Simulation summary

CuAgCs2Br4 (Fddd); r²SCAN+rVV10; electrons per atom (filled shells, Br 4p): 5.6; band centre from the valence band top (filled shells, Br 4p): -3.01 eV
Sn6PdBa2 (P-3m1); DFT-r2SCAN; electrons per atom (filled shells, Ba 5p): 6.0; band centre from the Fermi level (filled shells, Ba 5p): -14.14 eV; electrons per atom (filled shells, Pd 4d): 9.4; band centre from the Fermi level (filled shells, Pd 4d): -3.37 eV; electrons per atom (filled shells, Sn 5s): 1.6; band centre from the Fermi level (filled shells, Sn 5s): -7.03 eV